Computed values

| formula | symmetry | case | method | remark | result |
|---|---|---|---|---|---|
| gaseous Hf(SiH3)(OMe)3 | - | name: trimethoxo(silyl)hafnium | ωB97X-D3(BJ) | - | Hf-Si distance 2.730 Å; Hf-O distance (center to ligand) 1.917 Å; O-Hf-O angle 114 degrees; O-Hf-Si angle 105 degrees |
| Zn-doped tetragonal (P42/nmc) ZrO₂ with Zn on 3.12% of cation sites and compensating vacancies on 1.56% of O sites | - | epitaxially strained to the (111) plane of the polar phase at +2% biaxial strain, in its own lowest-energy orientation, single Zr₃₁ZnO₆₃ SQS | r²SCAN | not checked against measurements; the tetragonal cell is distorted, and is tetragonal only on average | mean optical permittivity 4.96 |
| MoCl₅* + H* → MoCl₄* + HCl* on the Mo/N-terminated β-Mo₂N(001) surface | - | - | optB88-vdW//rev-vdW-DF2 | the same calculation in rev-vdW-DF2 missed its lab check; only an estimate, as no saddle converged; further bonds break past the saddle | activation barrier from the separately adsorbed reactants 1.66 eV |
| Al₃Ni₅ | Cmmm | off-center substitutional N at the Al site, the 2b Al site, with the a axis shorter than b | RPBE + defect scattering theory | not checked against measurements | residual resistivity in the dilute limit (averaged over directions) 35.2 μΩ cm per at.% |
| perovskite cell of 8 CaTiO₃ units with co-substitution of 1 Ti by Ta and 1 O by N | - | most stable of the configurations tested, unstressed, P1 space group | r²SCAN+rVV10 | not checked against measurements | share of O in the valence band edge 0.48; share of N in the valence band edge 0.38; share of Ta in the valence band edge 0.06; share of Ti in the valence band edge 0.05; share of Ti in the conduction band edge 0.93; share of O in the conduction band edge 0.05 |
| an isolated pair of neutral Al and Cl atoms | - | lowest electronic state found, head-on collision, by centre-of-mass energy | scalar-relativistic Hartree-Fock | not checked against measurements | distance of closest approach (at 1 eV) 1.592 Å; distance of closest approach (at 3 eV) 1.529 Å; distance of closest approach (at 10 eV) 1.389 Å; distance of closest approach (at 30 eV) 1.187 Å; distance of closest approach (at 100 eV) 0.882 Å; distance of closest approach (at 300 eV) 0.624 Å |
| polar o-phase (Pca21) HfO₂ (010) film with 6 layers of metal ions and vacuum on both sides | - | polar direction c, surface excess of 1 O per 26 Å² on each side, as peroxo species | PBEsol on r²SCAN+rVV10 geometries | not checked against measurements | surface energy (mean of both faces, relative to the crystal and free O2 at 0 K) 1.96 J/m²; energy relative to the bulk monoclinic (P21/c) phase and free O2 at 0 K 596.6 meV per cation; energy of the crystal that it was cut from relative to the bulk monoclinic (P21/c) phase 60.0 meV per cation; energy change from the bare film (per O added as a peroxide, taking up O2, negative if favorable) 0.073 eV; magnitude of the difference between its faces' vacuum levels 0.00 eV |
| aqueous-phase Si–N bond rupture by the HF₂⁻ ion at a corner Si(NH₂)-NH linkage (silicon nitride modelled as a Si₄(NH)₆ cage with H on its other corners) | - | plus 3 explicit H2O, etchant conc. 1 M, proceeding associatively on a path other than the lowest found | r²SCAN-D4/SMD//B3LYP-D4 | this method missed its lab check; ωB97M-V's Si-N barriers are far below those from measured etch rates | Gibbs energy barrier at 25 °C (largest rise from the reactants or any minimum reached first) 36.1 kJ/mol |
| ZnGaInO₄ | P2/m | Ga-site Ir, Ga and Zn ordered in rows, charge +3, spin 1/2, about Cs symmetry, nucleus: Zn with 4 O at 1.92 to 2.22 Å, 3.46 Å from the atom with the most spin, mean of 2 alike | PBEsol on HSE06 geometries | the isotropic part lacks core polarization | isotropic ⁶⁷Zn hyperfine coupling a -1.05 MHz; axial ⁶⁷Zn hyperfine coupling b (A∥ = a + 2b) 0.10 MHz |
| gaseous Fe(O2CH) | - | name: (formato)iron | ωB97M-V//ωB97X-D3(BJ) | a ground state's spin is unsure | ground-state spin multiplicity 6 |
| B-Lu co-doped wurtzite AlN with 16.7% B and 16.7% Lu on the cation sites | - | no applied stress, one SQS realization with cell contents Al₃₂B₈Lu₈N₄₈ | r²SCAN+rVV10 | this method missed its lab check | optical permittivity perpendicular to c 4.87; optical permittivity along c 4.99 |
| the gas-phase reaction AsH2(nPr) → AsH + C3H8 | - | - | transition-state theory on r²SCAN-D4//PBE0-D3(BJ) | not checked against measurements; the products need a change of spin | log10 of the high-pressure rate constant in s⁻¹ (200 °C) -8.7; log10 of the high-pressure rate constant in s⁻¹ (300 °C) -4.8; log10 of the high-pressure rate constant in s⁻¹ (400 °C) -2.1 |